PET-OMAD-S (machine-learned potential) predicts that intermetallic CaCu2GaAl (I-4m2, No. 119) has a bulk modulus of 74 GPa.
PET-MAD-S 1.6 (machine-learned potential) predicts that intermetallic LaAuZn2Sn (I4mm, No. 107) has a bulk modulus of 81 GPa.
DFT-LDA gives the silver cadmium indium sulfide AgCd2InS4 (I-42m, No. 121) a bulk modulus of 66 GPa.
PET-OMAD-S (machine-learned potential) predicts that the platinum silicide PtSi (P4/nmm, No. 129) has a bulk modulus of 195 GPa.
PET-MAD-S 1.6 (machine-learned potential) predicts that intermetallic AgZn2Ga (R3m, No. 160) has a bulk modulus of 81 GPa.
LDA+U gives ordered Mg0.5Cd0.25Zn0.25Te (P-4m2, No. 115) a bulk modulus of 44 GPa.
PET-MAD-S 1.6 (machine-learned potential) predicts that intermetallic V2TaIr (P4_2/mmc, No. 131) has a bulk modulus of 222 GPa.
PET-OMat-S (machine-learned potential) gives intermetallic TiPtNi2 (P4/mmm, No. 123) a bulk modulus of 215 GPa.
GGA-PBEsol predicts that intermetallic La2Pt2Al (Immm, No. 71) has a bulk modulus of 105 GPa.
PET-OMat-S (machine-learned potential) gives AgCuZnSiTe2Se2 (P1, No. 1) a bulk modulus of 49 GPa.
DFT-LDA predicts that the cadmium antimonide CdSb2 (Pna2_1, No. 33) has a bulk modulus of 42 GPa.
PET-MAD-S 1.6+D3(BJ) (machine-learned potential) predicts that CdGaAlSTe2Se (P1, No. 1) has a bulk modulus of 37 GPa.
PET-OMat-S (machine-learned potential) predicts that Sn4SiGe5 (R3m) has a bulk modulus of 48 GPa.
PET-OMAD-S (machine-learned potential) predicts that ordered TaW0.5Mo0.5P2 (P3m1, No. 156) has a bulk modulus of 211 GPa.
PET-MAD-S 1.6 (machine-learned potential) gives intermetallic RbZn5 (P6/mmm, No. 191) a bulk modulus of 41 GPa.
PET-MAD-S 1.6 (machine-learned potential) predicts that Mo4Al3 (P6/mmm) has a bulk modulus of 185 GPa.
PET-MAD-S 1.6 (machine-learned potential) predicts that SrCa2PbTe3Se (Pm, No. 6) has a bulk modulus of 39 GPa.
HSE predicts that intermetallic NbMoCu6 (P4/mmm, No. 123) has a bulk modulus of 173 GPa.
GFN1-xTB (tight binding) gives the silver copper iodide AgCu2I4 (P-42m, No. 111) a bulk modulus of 21 GPa.
PET-OMat-S (machine-learned potential) gives intermetallic Sc6Ir3Cu2Ag (Immm, No. 71) a bulk modulus of 122 GPa.
PET-OMAD-S (machine-learned potential) predicts that InGa4As2N2Sb (Cm) has a bulk modulus of 81 GPa.
GGA-PBEsol gives intermetallic LiMg3Sc4Pt4 (P-1, No. 2) a bulk modulus of 103 GPa.
GGA-PBEsol predicts that Mo2Si3C5 (R3m) has a bulk modulus of 229 GPa.
EAM (force field) gives intermetallic Fe2Co2Al (R-3m, No. 166) a bulk modulus of 152 GPa.